DFT results

With DFT-PBEsol, we obtain for Fe3Ni5 in Cmmm a formation energy of -0.06 eV/atom.

With DFT-PBEsol, we obtain for NbTaHf in #107 a formation energy of 0.06 eV/atom.

With rVV10, we obtain for Rh5IrV2 in #38 (remark: doubtful: it includes the strain energy of another functional's geometry) a formation energy of -0.37 eV/atom.

With r2SCAN-L, we obtain for Y3Li5 in #38 (remark: doubtful: it includes the strain energy of another functional's geometry) a formation energy of 0.16 eV/atom.

Calculations on PtRhMnMg in #216 with hybrid DFT (HSE06) (remark: doubtful: it includes the strain energy of another functional's geometry) yield a formation energy of -0.77 eV/atom.

With DFT (r2SCAN), we obtain for Sn6CaSr in #166 a formation energy of -0.36 eV/atom.

Calculations on GaZn2Au in #123 with r2SCAN+SOC yield a formation energy of -0.11 eV/atom.

Calculations on a nanosheet of Ga2SeS in #160 (thickness 1 layer) with SevenNet-0+D3(BJ) (machine-learned potential) yield a formation energy of -0.59 eV/atom.

Calculations on Ni7Fe3 in #12 with PET-OMat-S (machine-learned potential) yield a formation energy of -0.07 eV/atom.

With r2SCAN+SOC, we obtain for AgCuPd2La2Ca2 in #8 a formation energy of -0.51 eV/atom.

With hybrid DFT (HSE06), we obtain for Al3Cu4 in #160 (remark: doubtful: it includes the strain energy of another functional's geometry) a formation energy of -0.05 eV/atom.

Calculations on Sc3SiSe2 in #71 with DFT (LDA) (remark: doubtful: it includes the strain energy of another functional's geometry) yield a formation energy of -1.44 eV/atom.

Calculations on BiRaO2I in #63 with DFT-PBEsol yield a formation energy of -1.88 eV/atom.

Calculations on Ga3AlP2Sb2 in #6 with SCAN (remark: doubtful: it includes the strain energy of another functional's geometry) yield a formation energy of -0.30 eV/atom.

With DFT-PBEsol, we obtain for LaHg2 in P6/mmm a formation energy of -0.59 eV/atom.

With PET-MAD-S 1.6 (machine-learned potential), we obtain for ScFrSe2 in #194 a formation energy of -1.75 eV/atom.

Calculations on CoGaGe in Pnma with AM05 (remark: doubtful: it includes the strain energy of another functional's geometry) yield a formation energy of -0.26 eV/atom.

Calculations on SnY2N in #166 with DFT-PBEsol yield a formation energy of -1.31 eV/atom.

With hybrid DFT (HSE06), we obtain for Ge4Si in I41/amd a formation energy of 0.02 eV/atom.

Calculations on SrGeV2O8 in #12 with BLYP (remark: doubtful: it includes the strain energy of another functional's geometry) yield a formation energy of -2.46 eV/atom.

Calculations on Sn6InRh4 in #121 with r2SCAN+SOC yield a formation energy of -0.39 eV/atom.

With SevenNet-0+D3(BJ) (machine-learned potential), we obtain for a nanosheet of Pd2GeO6 in #12 (thickness 1 layer) a formation energy of -0.66 eV/atom.

Calculations on Sc3AlSe4Te2 in C2 with rVV10 (remark: doubtful: it includes the strain energy of another functional's geometry) yield a formation energy of -1.20 eV/atom.

Calculations on Sn2CaTe3 in #71 with DFT (r2SCAN) yield a formation energy of -0.79 eV/atom.